Calculated properties

Q: What does ωB97M-V//ωB97X-D3(BJ) give for the gas-phase dissociation InMe2(iBu)⁺ → InMe2⁺ + iBu (remark: not checked against measurements)?
A: The reaction energy for dissociation at 0 K is 0.85 eV.